DFT results

Task: estimate the r2SCAN result for an O atom (bonded to 1 In and 3 Zn at 1.88 to 2.31 Å) in amorphous oxide with a metal composition of In:Ga:Zn = 2:1:3 (melt-quench model no. 1, without defects) (remark: such values missed their lab check; a learned potential made the glass).
Answer: ¹⁷O quadrupolar coupling constant C_Q -3.31 MHz and η (EFG) 0.70

Task: estimate the HSE06//r2SCAN+rVV10 result for Ge(100)-p(2×2) + 9.4 Br/nm², adsorbed on the bare buckled-dimer surface (surface unit cell of 1.28 nm²) (remark: a rebuilt layer, which a real surface needn't reach; r2SCAN+rVV10 missed its lab check on level shifts).
Answer: E_VBM − E_vac of the slab -6.52 eV and conduction band minimum of the slab relative to vacuum -5.10 eV

Task: estimate the PBE0-D3(BJ)//ωB97X-D3(BJ) result for the gas-phase dissociative electron attachment e⁻ + Ir(thd) → Ir⁻ + thd (thd: 2,2,6,6-tetramethyl-3,5-heptanedionato) (remark: not checked against measurements).
Answer: thermochemical threshold at 0 K 1.84 eV

Task: estimate the r2SCAN result for an O atom (bonded to 1 In, 1 Ga and 1 Zn; 3.06 Å from the defect) at interstitial H (charge -1; as H on metal; nearest metals Zn at 1.7 Å, Zn at 1.7 Å, Ga at 2.8 Å, Zn at 3.4 Å and Ga at 3.5 Å) in InGaZnO₄ (amorphous) (remark: not checked against measurements; a learned potential made the glass; usually not the lowest form at this charge; includes a lasting rearrangement of the glass; without the cell's charged background, about 0.2 eV higher per unit of positive charge; with the core hole its sign may differ).
Answer: initial-state O 1s core-level shift (CLS) from the mean O binding energy in the defect-free film -0.16 eV and initial-state O 1s core-level binding energy shift relative to the same atom in the defect-free structure 0.18 eV

Q: What does r2SCAN (VASP) give for indium on a silicon site at a coherent twin boundary (CTB) on (111) in cubic silicon (Si) [No. 227] (charge 0, carrier retained (heavily doped case), bulk site taken as zero) (remark: not checked against measurements)?
A: The segregation energy in a hexagonally stacked layer 1.2 Å from the fault centre is -0.108 eV, the E_seg (cubic stacking, 2.0 Å from the fault midplane) is -0.076 eV, the E_seg (cubic stacking, 4.3 Å from the fault midplane) is -0.008 eV, the E_seg (cubic stacking, 5.1 Å from the fault midplane) is -0.008 eV and the E_seg (cubic stacking, 7.5 Å from the fault midplane) is 0.000 eV.

Q: What does RPBE//rev-vdW-DF2 give for Al(CH3)F2 adsorbed on W(110) (remark: the same calculation in rev-vdW-DF2 missed its lab check; some starts fell apart, so it may be short-lived)?
A: The surface binding energy of the adsorbate, Eb (negative if bound) is -1.11 eV and the energy of formation from Al(s), CH₄(g), HF(g) and H₂(g) is -2.99 eV.

Task: estimate the r2SCAN result for an O atom (of a hydroxyl; neighbours In at 2.14 Å (which has 6 O), In at 2.24 Å (6 O), In at 2.31 Å (5 O); H at 0.971 Å; 0.97 Å from the defect) at interstitial H (charge -1; as a hydroxyl; nearest metals In at 2.4 Å, In at 2.7 Å, In at 2.7 Å, In at 2.8 Å and In at 3.0 Å) in amorphous In-Ga mixed oxide with a molar In-to-Ga ratio of 1:2 (remark: such values missed their lab check; a learned potential made the glass; it may ionize in a larger cell; metals trap two of the electrons, and in HSE06 such forms are almost never as stable as charge +1; includes a lasting rearrangement of the glass).
Answer: ¹⁷O quadrupolar coupling constant C_Q -5.77 MHz and η (EFG) 0.80

Task: estimate the ωB97M(2)//PBE0-D3(BJ) result for the gas-phase reaction SiHMe(OEt)2 + H2O → SiH(OH)(OEt)2 + CH4.
Answer: enthalpy change of the reaction at 298 K -111.8 kJ mol⁻¹

Q: What does PBEsol + non-self-consistent spin-orbit coupling on rescaled r2SCAN geometries give for an isolated 0.65 nm thick (112̄0) slab of hexagonal molybdenum phosphide (MoP) [No. 187] (4-atomic-layer film with current flowing along [11̄00] at 300 K) (remark: not checked against measurements)?
A: The ballistic Landauer conductance per width is 3.15 G₀/nm, the Sharvin conductance per unit area is 0.380 ×10¹⁵ S/m², the ballistic conductance per area normalized to the bulk value is 0.613 and the electrical conductivity normalized to the bulk value for the same constant relaxation time is 0.227.

Task: estimate the DD-PBE0 on HSE06 geometries result for a missing zirconium atom in monoclinic ordered Hf₀.₅Zr₀.₅O₂ [No. 7] (polar orthorhombic phase, Hf and Zr in alternate (001) planes, charge -3, spin 1/2, about C1 symmetry, nucleus: O with 2 Hf at 2.16 to 2.28 Å, 2 Zr at 2.17 to 2.28 Å and 1 O at 2.20 Å, 2.2 Å from the atom with the most spin) (remark: this charge is never the stable one).
Answer: ¹⁷O isotropic hyperfine coupling constant -50.9 MHz, ¹⁷O axial hyperfine parameter b with A∥ = a + 2b -30.1 MHz, ¹⁷O quadrupolar coupling constant CQ -2.48 MHz and Voronoi atomic spin population ρ 0.177 electrons

Q: What does r2SCAN ΔSCF on r2SCAN+rVV10 geometries give for an O atom (bonded to S) of intact adsorbed MeSO3H on uncovered (111) face of copper (surface coverage 1.14 nm⁻²) (remark: not checked against measurements)?
A: The core-level O 1s binding-energy shift (relative to O bonded to S in gaseous MeSO3H, after adding the adsorbate-free surface's work function) is -1.36 eV, the initial-state part of the O 1s shift (relative to O bonded to S in gaseous MeSO3H, after adding the adsorbate-free surface's work function) is 0.49 eV and the final-state (screening) part of the O 1s shift (relative to O bonded to S in gaseous MeSO3H, after adding the adsorbate-free surface's work function) is -1.85 eV.

Task: estimate the PBE0-D3(BJ)/SMD//B3LYP-D4 with no outer waters and a literature proton hydration energy result for the aqueous half-reaction [Ru(NH2OH)(H2O)5]³⁺ + e⁻ ⇌ [Ru(NH2OH)(H2O)5]²⁺ (ligand, in any protonation state: hydroxylamine) (remark: the same calculation in ωB97M-V/SMD missed its lab check; the method's mean absolute error on like measurements is 0.38 V).
Answer: standard potential E° vs. SHE 0.76 V